Calculated properties

When MoBiN3 in Ama2, #40 is calculated with evGW0@r2SCAN, the calculated direct band gap is 1.827 eV and the optical transition energy (median) is 4.410 eV. We ran PBEsol on Sr4AuZn3 in Pmm2 (-3% biaxial strain in the (001) plane, other dimensions held) (remark: doubtful) and found that its total energy per atom referenced to zero strain is 12.36 meV per atom. When LaLiO2 in P4/nmm, #129 (cell parameters taken from LiYO2) is calculated with PET-OMat-S (machine-learned potential), the elastic stiffness c11 is 242.5 GPa, the elastic stiffness c12 is 136.6 GPa, the elastic stiffness c13 is 116.2 GPa, the elastic stiffness c33 is 259.8 GPa and the elastic stiffness c44 is -44.09 GPa. We ran MACE-MPA-0 (machine-learned potential) on IrBa4Se6 in R-3c, #167 and found that its heat of formation is -1.49 eV/atom. When Ga4N3P in R3m (at 6 GPa) is calculated with r2SCAN, the near-Fermi-level density of states (DOS, window half-width ≈ 0.2 eV) is 0.048 states/eV per atom. We ran SevenNet-l3i5 (machine-learned potential) on MnKAgTe2 in I-4m2, #119 and found that its Debye temperature from elastic constants is 113.7 K. We ran HSE06+D3(BJ) on C17H10N5O8Se4 in P-1, #2 (cell parameters taken from C17H10N5O8S4) (remark: doubtful: the cell isn't fully relaxed) and found that its calculated band gap is 1.30 eV. When Hf2ZrPb3O9 in Cm, #8 is calculated with LAK (remark: doubtful), the conduction-band effective mass is 0.36 m_0. When Tl4CuIr3La2 in P-4m2, #115 is calculated with PBEsol (remark: without LO-TO splitting), the maximum zone-center phonon frequency (no LO-TO splitting) is 177 cm⁻¹. We ran PBEsol on WHfN in P4/nmm, #129 and found that its cell volume per atom is 13.0 Å3/atom. We ran SevenNet-0 (machine-learned potential) on Al6Cu3Ag in P3m1, #156 and found that its lowest optical-branch frequency at the BZ center (negative for an imaginary mode) is 53.27 cm⁻¹. We ran PBEsol on MnRbC3N3 in Fm-3m, #225 and found that its total magnetic moment per atom is 0.12 μB/atom. We ran r2SCAN on Y2CuGe6 in Amm2 (-2% uniaxial strain along [010]) and found that its cell volume per atom is 19.2 Å3/atom. We ran HSE06 on RhCsS2 in R3m, #160 and found that its lowest optical-branch frequency at the BZ center (negative for an imaginary mode) is 68.63 cm⁻¹. When SnIn7Ni4Rh2 in Pm, #6 is calculated with r2SCAN, the cell volume per atom is 18.9 Å3/atom. When PdRuSb in F-43m, #216 is calculated with PBEsol, the compression modulus is 167 GPa.